Computed values

tetragonal Pd12AuIn3 (P4/mmm), neutral Pd-site vacancy (site 5 of 5), 32-atom host supercell
functional: PBEsol
N(E) within ~0.4 eV of EF: 0.783 states/eV per atom